First-principles data

crystal  symmetry  functional  net magnetic moment μ [μB per atom]
CuF2  No. 58  r2SCAN+rVV10  0.33